First-principles data

AcMgGeBr (R-3m), at 0.5 GPa
functional: rVV10
remark: without LO-TO splitting
maximum zone-center phonon frequency (no LO-TO splitting): 260 cm⁻¹

IrCu7 (P4/mmm)
functional: N12
ΔHf: 0.1 eV atom⁻¹

K₂HSeI (P2₁/m)
functional: r²SCAN+D3(BJ)
remark: doubtful: it includes the strain energy of another functional's geometry
ΔHf: -1.3 eV atom⁻¹

CuIrHf₂ (Fm-3m)
functional: HLE17
D(E) averaged from about 0.2 eV below to about 0.2 eV above EF: 0.801 states/eV per atom
avg. Fermi velocity vF: 3.677 10⁵ m/s

InIr₂Mg (Fm-3m)
functional: DFT (LDA)
remark: without LO-TO splitting
maximum zone-center phonon frequency (no LO-TO splitting): 306 cm⁻¹

Ru5RhAl6 (P4/mmm)
functional: PET-OMat-S (machine-learned potential)
minimum optical phonon frequency ω_min at the Γ point (imaginary modes negative): 69.03 cm⁻¹

β-zirconium monosilicide
functional: optB88-vdW
remark: doubtful
avg. Fermi velocity vF: 4.718 10⁵ m/s

Pb₂HgI₄ (C2/m)
functional: DFT-r2SCAN
remark: without LO-TO splitting
maximum zone-center phonon frequency (no LO-TO splitting): 114 cm⁻¹